First-principles data

GaAuOS (space group P3m1, trigonal), using the AgGaOS cell parameters by PW91 -> density of electronic states g(E) within roughly 0.2 eV on either side of the Fermi level 0.481 states/eV per atom
KB2C6 (space group Amm2) by r2SCAN -> density of electronic states g(E) within roughly 0.2 eV on either side of the Fermi level 0.218 states/eV per atom
CaSbI (space group Fmmm) by PBE -> density of electronic states g(E) within roughly 0.2 eV on either side of the Fermi level 0.491 states/eV per atom
TaPt2Te6 (space group C2/m), at 1.5 GPa by LDA -> density of electronic states g(E) within roughly 0.2 eV on either side of the Fermi level 0.490 states/eV per atom
RhCo (space group R-3m), -3% biaxial strain in the (0001) plane by PBE -> density of electronic states g(E) within roughly 0.2 eV on either side of the Fermi level 1.449 states/eV per atom, avg. Fermi velocity vF 3.565 10⁵ m/s, degree of spin polarisation around EF -23.81 %, maximum site-projected spin moment 1.801 μB, E_strained − E_unstrained 40.05 meV atom⁻¹, average in-plane stress (tensile positive) -17.85 GPa
RhCuAl4 (space group Cmmm), at 10 GPa by SCAN -> density of electronic states g(E) within roughly 0.2 eV on either side of the Fermi level 0.372 states/eV per atom
NiSi (nickel monosilicide) (space group Pmmn, orthorhombic) by r2SCAN -> density of electronic states g(E) within roughly 0.2 eV on either side of the Fermi level 0.256 states/eV per atom, avg. Fermi velocity vF 6.163 10⁵ m/s
MnCuKN2 (space group P-4m2, tetragonal) by PBE -> density of electronic states g(E) within roughly 0.2 eV on either side of the Fermi level 0.375 states/eV per atom, degree of spin polarisation around EF 84.37 %, maximum site-projected spin moment 3.278 μB
Heusler SnNi2V (space group Fm-3m, cubic) by r2SCAN -> density of electronic states g(E) within roughly 0.2 eV on either side of the Fermi level 1.029 states/eV per atom, avg. Fermi velocity vF 2.287 10⁵ m/s, degree of spin polarisation around EF 39.11 %, maximum site-projected spin moment 1.841 μB
SnCuO2 (space group P4mm) by PBEsol+D3 -> density of electronic states g(E) within roughly 0.2 eV on either side of the Fermi level 0.437 states/eV per atom, avg. Fermi velocity vF 3.252 10⁵ m/s
AuB3Sb3 (space group Pm, monoclinic) by PBE -> density of electronic states g(E) within roughly 0.2 eV on either side of the Fermi level 0.374 states/eV per atom
MnSi (manganese monosilicide) (space group Pm-3m, cubic) by PBEsol -> density of electronic states g(E) within roughly 0.2 eV on either side of the Fermi level 0.935 states/eV per atom, avg. Fermi velocity vF 4.117 10⁵ m/s, ΔE (vs. P213 phase) 118.0 meV atom⁻¹
TiN (titanium nitride) (space group Fm-3m, cubic), using the HfN cell parameters by PBEsol -> density of electronic states g(E) within roughly 0.2 eV on either side of the Fermi level 0.561 states/eV per atom, avg. Fermi velocity vF 5.684 10⁵ m/s
InHgPt (space group P3m1, trigonal), -1.2% (0001) biaxial strain by rSCAN -> density of electronic states g(E) within roughly 0.2 eV on either side of the Fermi level 0.373 states/eV per atom
NiSb (nickel antimonide) (space group F-43m, cubic) by RPBE -> density of electronic states g(E) within roughly 0.2 eV on either side of the Fermi level 0.856 states/eV per atom, avg. Fermi velocity vF 6.624 10⁵ m/s
Ga2AsBi (space group P-4m2, tetragonal), at a pressure of 2 GPa by LDA -> density of electronic states g(E) within roughly 0.2 eV on either side of the Fermi level 0.391 states/eV per atom, avg. Fermi velocity vF 10.61 10⁵ m/s
V2SbAsS6 (space group Cm, monoclinic) by LDA -> density of electronic states g(E) within roughly 0.2 eV on either side of the Fermi level 0.599 states/eV per atom, degree of spin polarisation around EF 95.35 %, maximum site-projected spin moment 1.663 μB
Mo3W3Ta (space group Cm, monoclinic), +1% (001) biaxial strain by r2SCAN -> density of electronic states g(E) within roughly 0.2 eV on either side of the Fermi level 0.402 states/eV per atom
Ni3PdFe2Mn2 (space group P4mm, tetragonal), +1.5% axial strain in the [001] direction by PBEsol -> density of electronic states g(E) within roughly 0.2 eV on either side of the Fermi level 0.800 states/eV per atom, degree of spin polarisation around EF -35.51 %, maximum site-projected spin moment 3.403 μB, E_strained − E_unstrained 0.746 meV atom⁻¹, uniaxial stress (tension positive) 1.471 GPa
Fe3Pd (space group R-3m) by LDA -> density of electronic states g(E) within roughly 0.2 eV on either side of the Fermi level 0.972 states/eV per atom, avg. Fermi velocity vF 3.232 10⁵ m/s, degree of spin polarisation around EF -40.00 %, maximum site-projected spin moment 2.561 μB
NbHf3N4 (space group Pm-3m, cubic), using the Ti3NbN4 cell parameters by rev-vdW-DF2 -> density of electronic states g(E) within roughly 0.2 eV on either side of the Fermi level 0.332 states/eV per atom
WVSe4, sheet by vdW-DF-C09 -> density of electronic states g(E) within roughly 0.2 eV on either side of the Fermi level 0.491 states/eV per atom, degree of spin polarisation around EF -14.98 %, maximum site-projected spin moment 0.672 μB
Ag3Pt (space group Cmmm, orthorhombic) by RPBE+SOC -> density of electronic states g(E) within roughly 0.2 eV on either side of the Fermi level 0.319 states/eV per atom, avg. Fermi velocity vF 7.690 10⁵ m/s
TiGeS3Se (space group P3m1, trigonal) by LDA -> density of electronic states g(E) within roughly 0.2 eV on either side of the Fermi level 0.144 states/eV per atom